chalcopyrite MgSiAs2 (space group I-42d) | diffusion Monte Carlo on cohesion (with LDA's fixed nodes, against r²SCAN) | correction by diffusion Monte Carlo to the cohesive energy -0.05 eV per atom
Cl₆NiV (space group R3) | r²SCAN+U | volume 23.9 Å³/atom
ordered In₀.₅GaAl₀.₅O₃ (space group Pna2₁) | r2SCAN meta-GGA | magnetic moment 0.00 μB/atom
LaLiO₂ (space group P4/mmm) | r2SCAN meta-GGA | density 5.73 g/cm³ | energy above competing phases 138 meV/atom | cohesive energy 5.70 eV/atom
O₇RuTa₂ (space group P1) | r²SCAN+rVV10 | density 8.31 g/cm³ | energy above competing phases 81 meV/atom | cohesive energy 6.81 eV/atom
GaRuO4 (space group P21212) | HSE06 hybrid DFT | magnetic moment 0.00 μB/atom
F₂Pd₅Si₂ (space group P2₁) | r2SCAN meta-GGA | formation energy -1.26 eV/atom
AlGaPt (space group R-3m) | r2SCAN meta-GGA | magnetic moment 0.00 μB/atom
LaY2GaO6 (space group Cm) | r2SCAN meta-GGA | formation energy -3.39 eV/atom
As₆Co₂Fe₄Li₅ (space group P4mm) | r2SCAN meta-GGA | volume 16.0 Å³/atom
sodium zinc antimonide (space group P4/nmm) | r²SCAN+rVV10 | shear modulus 16 GPa | Young's modulus 42 GPa
NTi₉ (space group R-3m) | r2SCAN meta-GGA | shear modulus 40 GPa | Young's modulus 105 GPa
As₃Pd₅ (space group Amm2) | r²SCAN+rVV10 | volume 16.9 Å³/atom
CrCs₄FK₄N₉O₅ (space group P1), (010) surface plane, nonmagnetic calculation | r²SCAN+rVV10 (remark: perhaps lowered by a distortion) | surface energy 0.30 J/m2
ScCoBi7 (space group P3) | r²SCAN+rVV10 | magnetic moment 0.20 μB/atom
O₁₆Ti₃V₁₀ (space group Pm-3n) | r²SCAN+U | shear modulus 91 GPa | Young's modulus 233 GPa